We ran rev-vdW-DF2//r²SCAN+rVV10 on the reaction O-Hf(NEt2)3* → O-HfH(NEt2)2* + EtN=CHMe (β-hydride elimination; following O-H* + Hf(NEt2)4 → O-Hf(NEt2)3* + HNEt2; the grafted Hf is bonded to one O and one OH of the surface) on hydroxylated α-cristobalite SiO₂(101) with 4.9 single silanols per nm² (1.63 nm² cell) (remark: not checked against measurements) and found that its activation barrier is 1.77 eV.
When the etch step (*Si)GeH2(OH) + H2O(g) → *SiH + GeH2(OH)2(g) (H2O breaking the last Ge-Si back bond) on (111)-oriented silicon in which every top surface atom carries one H atom (1.15 nm² cell) is calculated with RPBE//r²SCAN+rVV10 (remark: r2SCAN+rVV10 missed its lab check on barriers; the reference surface relaxed to a lower form), the activation barrier (from the adsorbed state) is 1.73 eV, the transition-state energy (relative to the separated reactants) is 1.61 eV and the reverse barrier (from the adsorbed products) is 1.63 eV.